DFT results

alpha-alumina, La(Al)–Hf(Al), charge +2, spin 1/2, about C1 symmetry, nucleus: O with 4 Al at 1.88 to 2.23 Å and 1 O at 2.08 Å, with the most spin by r2SCAN on HSE06 geometries -> nuclear quadrupole coupling constant of ¹⁷O -6.97 MHz, atomic spin population (Voronoi partitioning) 0.457 electrons